Formula & Space group & Case & Functional & Result \\
\hline
Zn3MoO6 & P31m & - & r²SCAN & density ρ 4.35 g cm⁻³; E$_{compound}$ − E$_{competing}$ phases 147 meV/atom; cohesive energy (E$_{coh}$) 4.41 eV per atom \\
BiCrGeO$_{5}$ & Pbam & - & r²SCAN & total magnetic moment per atom 0.00 μB per atom \\
Fe2Ti8O19 & C2/m & - & r2SCAN+U & total magnetic moment per atom 0.00 μB per atom \\
ScAgC & P4/mmm & - & r²SCAN & density ρ 6.22 g cm⁻³; E$_{compound}$ − E$_{competing}$ phases 247 meV/atom; cohesive energy (E$_{coh}$) 4.99 eV per atom; density of states at the Fermi level 0.49 per eV per atom \\
Y-Fe-Al compound YFe$_{3}$Al$_{2}$ & P6/mmm & double counting: fixed, bands: r2scan, kelvin: 600 & r2SCAN+DMFT at 600 K with a fixed double counting & proportion of states on the magnetic ions at the poorer edge of the DMFT band gap, defined as 0 if the gap is absent or set by a broad band 0.00 % \\
Cu2Mg5V2O12 & C2/m & - & HSE06 & E$_{f}$ -2.19 eV per atom \\
BaMnTaN3 & Cc & - & r²SCAN & volume 16.4 Å3/atom \\
hafnium titanium nitride (Hf$_{2}$TiN$_{4}$) & C2/m & - & r²SCAN & E$_{f}$ -1.76 eV per atom \\
HgGe2Bi2 & P-1 & - & r2SCAN+rVV10 & computed energy band gap 0.00 eV \\
cesium lithium fluoride (CsLiF$_{2}$) & I4/mcm & - & r²SCAN & bulk modulus B$_{0}$ 19 GPa \\
NaAl(CO$_{3}$)$_{2}$ & R$\bar{3}$ & - & evGW0 & computed energy band gap 9.35 eV \\
Ca$_{2}$SnGe$_{5}$Se$_{8}$ & Cmmm & - & r2SCAN+rVV10 & total magnetic moment per atom 0.00 μB per atom \\
silver zinc iron fluoride (Ag$_{3}$ZnFe$_{3}$F$_{14}$) & R$\bar{3}$m & - & r²SCAN & volume 13.8 Å3/atom \\
barium strontium copper oxide (BaSr$_{2}$Cu$_{3}$O$_{6}$) & P6/mmm & - & r2SCAN+U & stabilisation energy of the lowest-energy order found (collinear or non-collinear) with respect to the candidate's own magnetic order 7.0 meV per magnetic atom; noncollinear stabilization energy with the crystal structure held fixed 8.5 meV per magnetic atom; angle between the nearest non-collinear spins 120 degrees; E(lowest collinear) − E(noncollinear) 7.0 meV per magnetic atom; noncoplanar stabilization energy relative to the most stable coplanar or collinear spin configuration 0.0 meV per magnetic atom; energy of the FM state above the lowest magnetic order (collinear or noncollinear) 109 meV per magnetic atom \\
nickel cobalt oxide (NiCo$_{5}$O$_{12}$) & C2/m & - & r2SCAN+U+rVV10 & shear modulus 46 GPa; Young's modulus (Y) 117 GPa \\
MgNiBO4 & Pnma & - & r2SCAN+U & E$_{f}$ -2.25 eV per atom \\
BiPa2S6 & P-3 & - & r2SCAN+rVV10 & volume 21.4 Å3/atom \\
nickel copper carbide (Ni$_{2}$CuC$_{2}$) & P$\bar{3}$m1 & - & r²SCAN & volume 10.8 Å3/atom \\
WMoO5 & P21/c & - & r2SCAN+rVV10 & volume 11.5 Å3/atom \\
BiSnGeO5 & P1 & - & r2SCAN+rVV10 & density ρ 7.99 g cm⁻³; E$_{compound}$ − E$_{competing}$ phases 68 meV/atom; cohesive energy (E$_{coh}$) 4.71 eV per atom \\
Mg-Co-Ru compound MgCo$_{8}$Ru$_{3}$ & P$\bar{3}$m1 & double counting: fixed, bands: pbesol, kelvin: 600 & PBEsol+DMFT at 600 K with a fixed double counting, paramagnetic & paramagnetic DMFT band gap 0.0 eV; mass enhancement m*/m from DFT+DMFT 1.90; linear specific-heat coefficient γ (DMFT, per f.u.) 95.4 mJ/(mol K²); largest long-lived local moment along one axis in paramagnetic DMFT 0.70 μB; maximum DMFT instantaneous local moment √⟨m_z²⟩ 1.60 μB \\
manganese cobalt rhodium silicide (MnCoRhSi) & F$\bar{4}$3m & (211) facet & r²SCAN & surface energy σ 2.34 J/m^2 \\
niobium rhodium boride (Nb$_{2}$Rh$_{2}$B$_{3}$) & C2/m & - & r²SCAN & density ρ 8.86 g cm⁻³; E$_{compound}$ − E$_{competing}$ phases 47 meV/atom; cohesive energy (E$_{coh}$) 6.69 eV per atom; density of states at the Fermi level 0.38 per eV per atom \\
Li$_{7}$PS$_{2}$ & R$\bar{3}$ & - & r²SCAN & volume 21.9 Å3/atom \\